Simulation summary

| compound | space group | case | functional | surface energy [J/m²] |
|---|---|---|---|---|
| ordered InAs0.4Sb0.6 (11-20) | R3m | 9.0 Å thick film | DFT-PBEsol | 0.43 |